As$_{2}$S$_{3}$(010) covered by Ni$_{2}$Si(101) by r2SCAN+rVV10 → smallest cross-interface atomic separation 2.18 angstrom, potential step due to the interface dipole -0.16 eV
YOF(0001) covered by Ru$_{5}$Si$_{3}$(010) by r2SCAN+rVV10 (remark: this method failed a lab check: work of separation) → interface separation energy 0.59 J/m^2
In0.25Al0.75N/In0.0625Al0.9375N on GaN(0001) by HSE06 + SOC → conduction-band edge of In$_{0.0625}$Al$_{0.9375}$N above that of In$_{0.25}$Al$_{0.75}$N 0.873 eV, computed band gap E$_{g}$ of In$_{0.25}$Al$_{0.75}$N 3.569 eV, computed band gap E$_{g}$ of In$_{0.0625}$Al$_{0.9375}$N 4.718 eV
I-42d ZnSnSb2(100) on F-43m CdSe(100), fit 3 by r2SCAN+rVV10 with dielectric-dependent hybrid r2SCAN band edges (remark: not checked against measurements) → valence-band edge of ZnSnSb$_{2}$ above that of CdSe 1.95 eV, conduction-band edge of ZnSnSb$_{2}$ above that of CdSe 0.51 eV
SiGe$_{3}$–amorphous Si$_{3}$N$_{4}$ interface by r2SCAN (remark: a learned potential made the glass; this method failed its lab check) → dielectric film density 2.773 g cm⁻³, electronic contribution to the insulator's dielectric constant 3.871
film of Bi(0001) on KCl(001) (rock salt type) by r2SCAN+rVV10 with HSE06 band edges → electron barrier height 3.14 eV
4H-SiC–amorphous Ga$_{0.5}$Mg$_{0.5}$O$_{0.91}$N$_{0.23}$ interface by r2SCAN with hybrid band edges (remark: a learned potential made the glass) → hole injection barrier 1.488 eV
interface of Zn$_{0.6875}$Mg$_{0.3125}$S$_{0.125}$Se$_{0.875}$ with Zn$_{0.625}$Cd$_{0.375}$S$_{0.8125}$Se$_{0.1875}$, coherently strained to (110)-oriented ZnSe by HSE06 + SOC → conduction-band edge of Zn$_{0.625}$Cd$_{0.375}$S$_{0.8125}$Se$_{0.1875}$ above that of Zn$_{0.6875}$Mg$_{0.3125}$S$_{0.125}$Se$_{0.875}$ -0.409 eV, valence-band edge of Zn$_{0.6875}$Mg$_{0.3125}$S$_{0.125}$Se$_{0.875}$ above that of Zn$_{0.625}$Cd$_{0.375}$S$_{0.8125}$Se$_{0.1875}$ 0.183 eV, computed band gap E$_{g}$ of Zn$_{0.6875}$Mg$_{0.3125}$S$_{0.125}$Se$_{0.875}$ 2.680 eV, computed band gap E$_{g}$ of Zn$_{0.625}$Cd$_{0.375}$S$_{0.8125}$Se$_{0.1875}$ 2.454 eV
MoSi$_{2}$/Ga$_{2}$AsP(001) Schottky junction by r2SCAN with HSE06 band edges (remark: this method failed a lab check: a barrier's change between two contacts on one III–V crystal; this method failed a lab check: a barrier's change between two nitrides or other such compounds on Si or Ge) → electron barrier height 1.13 eV, hole barrier height 0.67 eV
SiO$_{2}$(001) (I$\bar{4}$2d)/SiS$_{2}$(110) heterointerface by r2SCAN+rVV10 with HSE06 band edges → valence-band edge of SiO$_{2}$ above that of SiS$_{2}$ -2.85 eV, conduction-band edge of SiO$_{2}$ above that of SiS$_{2}$ 1.10 eV
GaN–amorphous Tm$_{0.7}$Al$_{0.3}$O$_{0.91}$N$_{0.39}$ interface by r2SCAN with hybrid band edges (remark: a learned potential made the glass; this method failed a lab check: barrier for electrons; 4f levels left out) → electron injection barrier 1.211 eV
NdRhO$_{3}$(100) covered by Ir(110) by r2SCAN+rVV10 → smallest cross-interface atomic separation 1.92 angstrom, potential step due to the interface dipole 0.63 eV
film of Tl(0001) on NaCl(110) (rock salt type) by r2SCAN+rVV10 with HSE06 band edges → electron barrier height 2.36 eV
film of Sn(100) on Sr-terminated SrZrO$_{3}$(010) (orthorhombic perovskite type) by r2SCAN+rVV10 → separation between the metal and substrate slabs 2.72 angstrom
BaSnO$_{3}$(100) contacted by CaTi$_{2}$O$_{4}$(001) by r2SCAN+rVV10 with HSE06 band edges (remark: this method failed a lab check: a barrier's change between two metals on one substrate) → electron barrier height -1.23 eV, hole barrier height 3.81 eV
interface of InP with In$_{0.25}$Al$_{0.75}$As, coherently strained to (001)-oriented InP by HSE06 + SOC → conduction-band edge of In$_{0.25}$Al$_{0.75}$As above that of InP 0.509 eV, valence-band edge of InP above that of In$_{0.25}$Al$_{0.75}$As -0.140 eV, computed band gap E$_{g}$ of InP 1.384 eV, computed band gap E$_{g}$ of In$_{0.25}$Al$_{0.75}$As 1.753 eV
R-3m PtCoO2(0001) on P-31m InSiTe3(0001) by r2SCAN+rVV10 (remark: this method failed a lab check: work of separation) → interface separation energy 2.99 J/m^2
interface of Ge$_{0.96875}$Sn$_{0.03125}$ with AlAs$_{0.5625}$P$_{0.4375}$, coherently strained to (110)-oriented Ge by HSE06 + SOC (remark: this method failed a lab check: barrier for electrons) → conduction-band edge of AlAs$_{0.5625}$P$_{0.4375}$ above that of Ge$_{0.96875}$Sn$_{0.03125}$ -0.065 eV
Si(111) contacted by Sn(101) by r2SCAN+rVV10 with HSE06 band edges (remark: this method failed a lab check: a barrier's change between two metals on one substrate) → electron barrier height 0.72 eV, hole barrier height 0.40 eV [measured: Sn on Si: Schottky barrier for electrons 0.58 eV (100 to 200 K, n-type, polycrystalline contact, (111) and (100) faces, C-V)]
Fm-3m Ni(111) on P6422 TaSi2(0001) by r2SCAN+rVV10 → interface separation energy 5.04 J/m^2, smallest cross-interface atomic separation 2.27 angstrom, contact potential 0.87 eV
ZrPtGe(100) covered by Dy(10$\bar{1}$0) by r2SCAN+rVV10 → interface separation energy 3.39 J/m^2, smallest cross-interface atomic separation 2.70 angstrom, contact potential -1.53 eV
InP(100)/YCuO$_{2}$(11$\bar{2}$0) heterointerface by r2SCAN+rVV10 with HSE06 band edges → valence-band edge of InP above that of YCuO$_{2}$ 1.20 eV, conduction-band edge of InP above that of YCuO$_{2}$ -1.35 eV
Sb/BP(001) Schottky junction by r2SCAN → interfacial energy γ 1.26 J/m^2
amorphous SiO$_{2}$/largely crystalline HfO$_{2}$ stack with an In–Ca oxide layer, 75% In and 25% Ca by r2SCAN (remark: a learned potential made the glass) → V$_{t}$ shift -0.485 V, thickness increment Δt 2.266 angstrom, ΔE per cation vs. crystalline oxide 0.084 eV
P63/mmc Cr2AlC(0001) on P-6m2 ZrTe(10-11) by r2SCAN+rVV10 → smallest cross-interface atomic separation 2.59 angstrom, contact potential 1.45 eV
Cu on 6H-SiC(000-1) by r2SCAN with HSE06 band edges (remark: this method failed its lab check) → electron barrier height 1.11 eV, hole barrier height 1.80 eV [measured: Cu on SiC (6H): Schottky barrier for electrons 1.26 eV ((0001) face, laterally homogeneous, image-force corrected, I/V), Schottky barrier for holes 1.39 eV (300 K, p-type, C-V)]
Pm-3m SrHg(110) on R-3m BaSiF6(11-20) by r2SCAN+rVV10 → smallest cross-interface atomic separation 2.60 angstrom, potential step due to the interface dipole 0.35 eV
ZrSiO$_{4}$(110)/CoO(100) heterointerface by r2SCAN+rVV10 with HSE06 band edges → valence-band edge of ZrSiO$_{4}$ above that of CoO -3.20 eV, conduction-band edge of ZrSiO$_{4}$ above that of CoO -0.32 eV
interface of Al$_{0.5625}$Ga$_{0.4375}$As with Al$_{0.6875}$Ga$_{0.3125}$As, coherently strained to (001)-oriented GaAs by HSE06 + SOC → conduction-band edge of Al$_{0.6875}$Ga$_{0.3125}$As above that of Al$_{0.5625}$Ga$_{0.4375}$As -0.072 eV, valence-band edge of Al$_{0.5625}$Ga$_{0.4375}$As above that of Al$_{0.6875}$Ga$_{0.3125}$As 0.070 eV, computed band gap E$_{g}$ of Al$_{0.5625}$Ga$_{0.4375}$As 1.956 eV, computed band gap E$_{g}$ of Al$_{0.6875}$Ga$_{0.3125}$As 1.954 eV
PtBi$_{2}$/CdZnTe$_{2}$(110) Schottky junction by r2SCAN with HSE06 band edges (remark: this method failed its lab check) → electron barrier height 0.73 eV, hole barrier height 0.75 eV
two-layer Bi$_{4}$Te$_{3}$Se$_{3}$ slab by r2SCAN+rVV10 → normal stiffness 34.0 GPa/nm, k$_{s}$ 15.6 GPa/nm, vertical separation Δz from the lower layer's top atom to the upper layer's bottom atom 2.937 angstrom
substitutional Ga on the Ge/Si site at the Ti$_{5}$Si$_{3}$(0001)/Si$_{0.5}$Ge$_{0.5}$(111) interface, incorporated dose: 1.88x10^14 at/cm2 by HSE06 (remark: another sort of site lies lower; an idealized interface; the same calculation in r2SCAN failed its lab check) → electron barrier height 0.70 eV, valence-band Schottky barrier 0.22 eV